r2SCAN with spin–orbit coupling predicts that AcBeAlO4 (space group I-4) has a valence spin splitting of 0.00 meV and a conduction spin splitting of 0.00 meV. r2SCAN with spin–orbit coupling predicts that In2SiTe6 (space group C2/c) has a valence spin splitting of 0.00 meV, a valence spin splitting coefficient α of 0.00 eV Å, a conduction spin splitting of 0.00 meV and a conduction spin splitting coefficient α of 0.00 eV Å. r2SCAN with spin–orbit coupling gives Cs3Cu2Br5 (space group Pnma) a valence spin splitting of 0.00 meV, a valence spin splitting coefficient α of 0.00 eV Å, a conduction spin splitting of 0.00 meV and a conduction spin splitting coefficient α of 0.00 eV Å. r2SCAN with spin–orbit coupling gives La4O4Te3 (space group Amm2) a valence spin splitting of 37 meV, a valence spin splitting coefficient α of 1.2 eV Å, a conduction spin splitting of 0.00 meV and a conduction spin splitting coefficient α of 0.25 eV Å. r2SCAN with spin–orbit coupling gives C12H12ClNO2S3 (space group P-1) a valence spin splitting of 0.00 meV, a valence spin splitting coefficient α of 0.00 eV Å, a conduction spin splitting of 0.00 meV and a conduction spin splitting coefficient α of 0.00 eV Å. r2SCAN with spin–orbit coupling gives metatelluric acid (space group P21/c) a valence spin splitting of 0.00 meV, a valence spin splitting coefficient α of 0.00 eV Å, a conduction spin splitting of 0.00 meV and a conduction spin splitting coefficient α of 0.00 eV Å. r2SCAN with spin–orbit coupling gives Rb2YNpO6 (space group Fm-3m) a valence spin splitting of 0.00 meV, a valence spin splitting coefficient α of 0.00 eV Å, a conduction spin splitting of 0.00 meV and a conduction spin splitting coefficient α of 0.00 eV Å. r2SCAN with spin–orbit coupling predicts that C6H5AlO6P2 (space group P21/c) has a valence spin splitting of 0.00 meV, a valence spin splitting coefficient α of 0.00 eV Å, a conduction spin splitting of 0.00 meV and a conduction spin splitting coefficient α of 0.00 eV Å. r2SCAN with spin–orbit coupling gives Ga7AlO12 (space group P-1) a valence spin splitting of 0.00 meV, a valence spin splitting coefficient α of 0.00 eV Å, a conduction spin splitting of 0.00 meV and a conduction spin splitting coefficient α of 0.00 eV Å. r2SCAN with spin–orbit coupling gives Al3Te3I (space group Pnma) a valence spin splitting of 0.00 meV, a valence spin splitting coefficient α of 0.00 eV Å, a conduction spin splitting of 0.00 meV and a conduction spin splitting coefficient α of 0.00 eV Å. r2SCAN with spin–orbit coupling gives CsTlSbF5 (space group Cmcm) a valence spin splitting of 0.00 meV, a valence spin splitting coefficient α of 0.00 eV Å, a conduction spin splitting of 0.00 meV and a conduction spin splitting coefficient α of 0.00 eV Å. r2SCAN with spin–orbit coupling predicts that C2H6OSe (space group P-1) has a valence spin splitting of 0.00 meV, a valence spin splitting coefficient α of 0.00 eV Å, a conduction spin splitting of 0.00 meV and a conduction spin splitting coefficient α of 0.00 eV Å.